Computed values

When cubic MnRu2As [Fm-3m] is calculated with PBEsol, the density of states within about 0.2 eV of the Fermi energy is 0.605 states/eV per atom, the avg. Fermi velocity v_F is 3.153 10⁵ m/s, the spin polarization P close to the Fermi level is 91.87 %, the VRH shear modulus G is 101.4 GPa, the VRH Young's modulus is 267.4 GPa and the elastic tensor component C11 is 363.9 GPa.
We ran r²SCAN on neutral V(Ta) in trigonal TaWN [P3m1] (27-site supercell) and found that its average outward breathing displacement of the defect's nearest neighbours is -0.104 Å and its maximum atomic displacement in the host lattice is 0.141 Å.
When the orthorhombic NbVMo2B4 (010) surface [Amm2] (t_film = 4.7 Å) is calculated with PBEsol, the density of states within about 0.2 eV of the Fermi energy is 0.865 states/eV per atom.
We ran mBEEF on the tetragonal Ti2Pd2AlSb (110) surface [I-42d] (t_film = 8.5 Å) and found that its calculated E_g is 0.0 eV.
When the monoclinic NaSnF2Br (010) surface [P2_1/m] (t_film = 8.1 Å) is calculated with MVS, the E_vac − E_CBM is 2.0 eV.
When the tetragonal CdSn4Se5 (100) surface [I4/m] (t_film = 9.3 Å) is calculated with PBEsol, the surface energy is 0.3 J/m^2.
We ran SevenNet-l3i5 (machine-learned potential) on rhombohedral Ir3Co4 [R-3m] (remark: without LO-TO splitting) and found that its highest Γ-point phonon frequency is 317 cm⁻¹.
When In2Ga2Se3Te [P3m1] is calculated with r²SCAN+D3(BJ), the calculated largest spacing between adjacent energy levels near the Fermi level is 0.764 eV and the calculated ε(lowest unoccupied) − ε(highest occupied) is 0.764 eV.
We ran PBEsol on the orthorhombic Ti5MoMn6 (001) surface [Immm] (t_film = 18.7 Å) and found that its mean NN distance is 2.513 Å, its geometric slab thickness excluding atomic radii is 16.73 Å and its minimum distance between any two atoms is 2.462 Å.
When a neutral As-on-Pd antisite (12-fold site) in Pd7InSb2As2 [C2/m] (48-atom cell) is calculated with PBEsol, the density of states within about 0.4 eV of the Fermi energy is 0.343 states/eV per atom.
We ran PBEsol on rhombohedral Y4Pd2Ag [R-3m] and found that its density of states within about 0.2 eV of the Fermi energy is 0.771 states/eV per atom, its VRH shear modulus G is 21.89 GPa, its VRH Young's modulus is 59.80 GPa, its elastic tensor component C11 is 100.0 GPa, its elastic tensor component C12 is 68.55 GPa and its elastic tensor component C13 is 58.62 GPa.
When neutral V(Sr) in triclinic BaSr2CrF8 [P-1] (pure-element reservoirs, 36-atom supercell) is calculated with HSE06, the defect formation enthalpy ΔH_f is 5.4 eV.
When the (11-20) surface of Mn2SnF6 [P-31m] (5.5 Å film) is calculated with r²SCAN, the total magnetic moment per atom is 1.1 μ_B/atom.
We ran PBEsol on a neutral Cu vacancy in SrCu2Se2 [P-3m1] (45-atom cell) and found that its calculated largest spacing between adjacent energy levels near the Fermi level is 0.591 eV and its calculated ε(lowest unoccupied) − ε(highest occupied) is 0.000 eV.
When a neutral Ge vacancy (site 3 of 3) in SrGe2O5 [P-1] (48-atom cell, from the pure elements) is calculated with PET-OMat-S (machine-learned potential), the defect formation enthalpy ΔH_f is 8.2 eV.
We ran DD-r²SCANH on Te(Br) in triclinic PdSe6Br2 [P-1] (sublattice concentration 1/6) (remark: doubtful) and found that its calculated largest spacing between adjacent energy levels near the Fermi level is 0.700 eV.
When neutral Ar(i) in orthorhombic Ca3TaN3 [Cmcm] (pure-element reservoirs, 28-atom supercell) is calculated with PBEsol, the defect formation enthalpy ΔH_f is 4.3 eV.
We ran BEEF-vdW on the orthorhombic Ca2Zn3Ge (110) surface [Pmc2_1] (t_film = 11.4 Å) and found that its work function φ is 4.4 eV.
When the tetragonal MoPt3Cu2 (101) surface [P4/mmm] (t_film = 5.3 Å) is calculated with HSE06, the work function φ is 5.3 eV.
When P substituting for O (site 2 of 3) in Sr2SnO4 [P42/ncm] (1 in 16) is calculated with PBEsol, the substitution energy is 6.8 eV.
We ran PBEsol on neutral V(Rb) in monoclinic rubidium bisulfide [P2_1/m] (36-site supercell) and found that its calculated largest spacing between adjacent energy levels near the Fermi level is 3.184 eV and its calculated ε(lowest unoccupied) − ε(highest occupied) is 0.000 eV.
We ran EV93 on a thin film exposing the (110) face of Ta3Pt4 (~7 Å thick) and found that its work function φ is 4.2 eV.
We ran PBEsol on monoclinic V2SnO6 [Cm] (remark: doubtful: the cell and its end members may not have kept one structure) and found that its enthalpy of mixing ΔH_mix from the C2/m end members SnO2 and VO2 is 74.81 meV atom⁻¹.
We ran HSE06 on triclinic HgGa2Se3Te [P1] and found that its calculated largest spacing between adjacent energy levels near the Fermi level is 1.631 eV and its calculated ε(lowest unoccupied) − ε(highest occupied) is 1.631 eV.